formula; space group; case; functional; remark; E_a,eff for V_Nb-mediated diffusion along [001] at 300 °C (formation + migration) [eV]; effective activation energy for diffusion along c via the Si antisite-vacancy pair at 300 °C (formation + migration) [eV]; effective activation energy for divacancy-mediated diffusion along the c axis at 300 °C (formation + migration) [eV]
NbSi2; P6222; 0.2 at.% excess Nb; RPBE + dilute-defect thermodynamics; "the same calculation in r2SCAN missed its lab check on diffusion in compounds; a lower path may exist"; 8.75; 13.85; 7.59